formula & symmetry & system & functional & remark & calculated band gap [eV] & lab value \\
\hline
Bi1 Ge1 Na1 Te3 & P3m1 & - & DD-r2SCANH & - & 1.35 & - \\
Fe2 Pd2 Pt3 & C2/m & spiral magnetic structure, 120° turn angle & DFT (PBEsol) & - & 0.00 & - \\
Bi1 Cs2 Na1 & P6$_{3}$/mmc & - & r2SCAN+D4 & - & 0.50 & - \\
kyanite (Al$_{2}$SiO$_{5}$) & P$\bar{1}$ & ε_[100] = -0.8%, uniaxial & WC & - & 5.72 & unstrained Al2SiO5 (kyanite, P-1): band gap 9.4 eV (300 K, normal-incidence specular reflectance) \\
inverse perovskite Sr$_{3}$GeO & Pnma & ε_[010] = -1.2%, uniaxial & hybrid DFT (HSE06) & doubtful: the k-mesh, or the interpolation on it, may be too coarse & 0.89 & - \\
Hf4ZrSe8Te2 & P3m1 & at 8 GPa & hybrid DFT (HSE06) & - & 0.00 & - \\
lead(IV) sulfide (PbS$_{2}$) & P4/nmm & - & DFT (r2SCAN) & - & 0.00 & - \\
C2 Cr3 Mo1 Nb1 & Cm & uniaxial [001] strain of +2%, laterally clamped & HSEsol & - & 0.00 & - \\
post-perovskite CaRhO$_{3}$ & - & - & vdW-DF-cx & - & 0.00 & - \\
Mn1 Ta4 & I4/m & - & DFT (r2SCAN) & - & 0.00 & - \\
Ba1 Br1 S1 & C2/m & - & DFT (r2SCAN) & - & 2.26 & - \\
N2 O2 Pt1 & R$\bar{3}$m & - & HSE12 & - & 3.80 & - \\
Al2 N2 Ti3 V1 & P$\bar{6}$m2 & - & rSCAN & - & 0.00 & - \\
brownmillerite Sr$_{2}$In$_{2}$O$_{5}$ & - & ε_[010] = -0.5%, uniaxial & hybrid DFT (HSE06) & - & 2.35 & - \\
C2 F3 N1 & P2$_{1}$/c & P = 1.5 GPa & GAM & - & 6.90 & - \\
Ag1 Au1 Bi2 Sr2 & P$\bar{4}$m2 & ε_[100] = -1%, uniaxial & DFT-LDA & - & 0.00 & - \\